| Formula | Case | Theory | Remark | Isotropic ¹³C hyperfine coupling a [MHz] | Axial ¹³C hyperfine coupling b (A∥ = a + 2b) [MHz] |
|---|---|---|---|---|---|
| 4H-SiC | F at an interstitial site paired with a Si monovacancy (F_{i}–V_{Si}), 4H polytype, charge -1, spin 1, on the hexagonal site of Si, about Cs symmetry, nucleus: C with 3 Si at 1.81 to 1.83 Å, with the most spin, mean of 3 alike | r2SCAN on HSE06 geometries | in a test radical the isotropic part was over 25% off the all-electron value | 71.9 | 24.9 |